## rhombohedral Co₃Ru₄ (R3̄m, no. 166)
SevenNet-l3i5 (machine-learned potential) results
incompressibility: 258 GPa

## Ga4AlPAs4 (Imm2)
DFT (PBEsol) results
incompressibility: 73 GPa

## WMoN2 (Pmn21)
PET-OMAD-S (machine-learned potential) results
incompressibility: 358 GPa

## monoclinic B₄N₃P (Cm, no. 8)
GFN1-xTB (tight binding) results
incompressibility: 287 GPa

## rhombohedral ordered In₀.₈Ga₀.₂P (R3m, no. 160)
GFN1-xTB (tight binding) results
incompressibility: 69 GPa

## tetragonal ordered ZnSe₀.₁₂₅S₀.₃₇₅Te₀.₅ (I4̄m2, no. 119)
Stillinger-Weber (force field) results
incompressibility: 86 GPa

## cubic ordered In₀.₇₅Ga₀.₂₅P (P4̄3m, no. 215)
PET-MAD-S 1.6+D3(BJ) (machine-learned potential) results
incompressibility: 70 GPa

## cubic ordered Ta₀.₅Nb₀.₅ (Pm3̄m, no. 221)
vdW-DF-cx results
incompressibility: 198 GPa